DFT results

* dehydrated a-SiO2 (strained, exposed Si sites, 1.4 free OH nm⁻²), Cl atom (in Cl3Hf; bonded to Hf; one of 3 alike) of the adsorbed product of the step O-H* + HfCl4 → O-HfCl3* + HCl, coverage 0.69 per nm²: r2SCAN ΔSCF on r2SCAN+rVV10 geometries (remark: its lab check passed, but had no case like this; one small patch, and a learned potential made the glass; the surface is metastable, as it has a lower form; the product may have lower forms) Cl 2p3/2 BE (vs. E_vac of the adsorbate-free surface, one-point calibration to experiment) 205.36 eV
* dimerized Si(100) (2×1) with a monolayer of F, one on each dimer atom, Cl atom (in AlCl2; bonded to Al; Cl-Al 2.07 Å) of reacted AlCl3 (split into AlCl2F (with F from the slab, on F) and Cl (on Si)), coverage 0.85 per nm²: HSE06 ΔSCF on r2SCAN+rVV10 geometries (remark: its lab check passed, but had no case like this; other products may be lower) Cl 2p3/2 BE (vs. E_vac of the adsorbate-free surface, one-point calibration to experiment) 205.16 eV